| formula | symmetry | theory | reflectivity (450 nm) [%] | reflectivity (550 nm) [%] | reflectivity (633 nm) [%] | reflectivity (650 nm) [%] |
|---|---|---|---|---|---|---|
| Ca2IrPt3Ge4 | P-4m2 | r²SCAN | 46 | 59 | 58 | 59 |
| Rh₄YGe₆ | No. 121 | r²SCAN | 50 | 50 | 49 | 48 |
| La3IrAl3Si2 | P-62m | r²SCAN | 52 | 52 | 50 | 50 |
| Ga₂IrY | No. 63 | r²SCAN | 44 | 53 | 54 | 52 |
| Mg3Au4Ga7 | C2/m | r²SCAN | 74 | 74 | 75 | 74 |
| In₃Rh₄La₂ | No. 64 | r²SCAN | 48 | 52 | 54 | 54 |
| AlZnHf₂ | No. 38 | r²SCAN | 37 | 45 | 47 | 47 |
| Pt₃Ca₄Ge | No. 25 | r²SCAN | 48 | 45 | 46 | 44 |
| Au4In3Sn | I4/mmm | r²SCAN | 86 | 85 | 82 | 82 |
| Ir₂GeSb | No. 26 | r²SCAN | 48 | 50 | 48 | 48 |
| SnAg₂Pd₃ | No. 65 | r²SCAN | 55 | 58 | 59 | 60 |
| Rh₆Mg₅Sb | No. 71 | r²SCAN | 52 | 55 | 57 | 57 |